DFT results

Q: What does r²SCAN+rVV10 give for C16H13NO2 in P-1?
A: The field gradient Vzz (N) is -8.58 ×10²¹ V/m², the field gradient's asymmetry (N) is 0.10, the quadrupole coupling size (N) is 4.24 MHz and the highest NQR line (N) is 3.29 MHz.

Q: What does r2SCAN meta-GGA give for Ti2NiRhSb2 in #160?
A: The field gradient Vzz (Ni) is 0.86 ×10²¹ V/m², the field gradient's asymmetry (Ni) is 0.00, the quadrupole coupling size (Ni) is 3.36 MHz, the highest NQR line (Ni) is 1.68 MHz, the field gradient Vzz (Rh) is -0.47 ×10²¹ V/m² and the field gradient's asymmetry (Rh) is 0.00.

Q: What does r2SCAN meta-GGA give for Sr2PdSi2 in #12?
A: The field gradient Vzz (Pd) is 14.1 ×10²¹ V/m², the field gradient's asymmetry (Pd) is 0.03, the quadrupole coupling size (Pd) is 226 MHz and the highest NQR line (Pd) is 67.7 MHz.

Task: estimate the r2SCAN meta-GGA result for La2Ni2Sn in #15.
Answer: field gradient Vzz (La) 9.30 ×10²¹ V/m², field gradient's asymmetry (La) 0.62, quadrupole coupling size (La) 46.3 MHz, highest NQR line (La) 9.53 MHz, field gradient Vzz (Ni) 7.52 ×10²¹ V/m² and field gradient's asymmetry (Ni) 0.45

Task: estimate the r2SCAN meta-GGA result for cubic BaNbO3.
Answer: field gradient Vzz (Ba) 0.00 ×10²¹ V/m², field gradient Vzz (Nb) 0.00 ×10²¹ V/m², field gradient Vzz (O) 0.81 ×10²¹ V/m², field gradient's asymmetry (O) 0.00, quadrupole coupling size (O) 0.502 MHz and highest NQR line (O) 0.151 MHz

Task: estimate the r2SCAN meta-GGA result for CaRhP2O7 in #74.
Answer: field gradient Vzz (Ca) -2.88 ×10²¹ V/m², field gradient's asymmetry (Ca) 0.86, quadrupole coupling size (Ca) 2.84 MHz, highest NQR line (Ca) 0.561 MHz, field gradient Vzz (Rh) 6.71 ×10²¹ V/m² and field gradient's asymmetry (Rh) 0.56

Q: What does r2SCAN meta-GGA give for ZrVB4 in #55?
A: The field gradient Vzz (Zr) is -4.35 ×10²¹ V/m², the field gradient's asymmetry (Zr) is 0.09, the quadrupole coupling size (Zr) is 18.5 MHz, the highest NQR line (Zr) is 5.55 MHz, the field gradient Vzz (V) is -3.06 ×10²¹ V/m² and the field gradient's asymmetry (V) is 0.50.

Q: What does r²SCAN+U give for stillwellite-(Ce) (CeSiBO5)?
A: The field gradient Vzz (Si) is 4.02 ×10²¹ V/m², the field gradient's asymmetry (Si) is 0.96, the field gradient Vzz (B) is 0.56 ×10²¹ V/m², the field gradient's asymmetry (B) is 0.86, the quadrupole coupling size (B) is 0.546 MHz and the highest NQR line (B) is 0.305 MHz.